Simulation summary

bare AlN(10-10), C atom (in C2H5Zn; bonded to 2 H, C and Zn) of the adsorbed product of the step ZnEt2 → ZnEt* + Et*, coverage 1.08 per nm² / r2SCAN ΔSCF on r2SCAN+rVV10 geometries (remark: not checked against measurements; the product may have lower forms) / ΔEB(C 1s) vs. C bonded to 2 H, C and Zn in the free ZnEt2 molecule: -0.25 eV / initial-state contribution to the C 1s core-level shift relative to C bonded to 2 H, C and Zn in gas-phase ZnEt2: 1.00 eV / final-state (screening) part of the C 1s shift (relative to C bonded to 2 H, C and Zn in gaseous ZnEt2): -1.25 eV
hydroxylated α-cristobalite SiO2(101) (single silanols, 4.9 OH/nm²), reaction B-O-H* + Ti(OMe)4 → B-O-Ti(OMe)3* + MeOH (next cycle's ligand exchange; following O-H* + BCl3 → O-BCl2* + HCl and then O-BCl2* + H2O → O-BCl(OH)* + HCl and then O-BCl(OH)* + H2O → O-B(OH)2* + HCl; the grafted B is bonded to one O of the surface), 1.63 nm² cell / rev-vdW-DF2//r2SCAN+rVV10 (remark: not checked against measurements) / reactant adsorption energy (negative if bound): -1.08 eV / reaction energy from separated reactants to separated products: -0.34 eV / ΔE (separated reactants → adsorbed products, before desorption): -0.97 eV / energy of desorption of the volatile reaction product: 0.63 eV
monoclinic HfO2, chromium-on-hafnium substitution (CrHf), charge -1, 3 unpaired electrons / r2SCAN / Cr displacement from the ideal lattice site: 0.25 Å
elementary step *N2O → *NO + *N on Ru(0001) in the presence of 1.9 adsorbed MeCp per nm², 1.59 nm² cell / optB88-vdW//rev-vdW-DF2 (remark: the same calculation in rev-vdW-DF2 missed its lab check on clean surfaces' barriers; the clean surface's value is doubtful; the clean surface's cell may differ in width) / TS energy shift, covered minus clean surface, gas-referenced: -0.11 eV
reaction Ir(CH2CHCHCH2)(Cp)* + H* → Ir(CH2CHCHCH2)* + CpH* on Ir(211) precovered with 5.5 H per nm², 1.82 nm² cell / rev-vdW-DF2 (remark: this method missed its lab check on clean surfaces' barriers; the barrier may be far too high, as the path may not begin at the reactant's lowest pose; the barrier may be too low, as DFT didn't follow the whole path; a lower path may have been missed; DFT didn't follow the whole path; the saddle is mainly another motion than the bond's breaking) / Ea relative to separately adsorbed reactants: 2.26 eV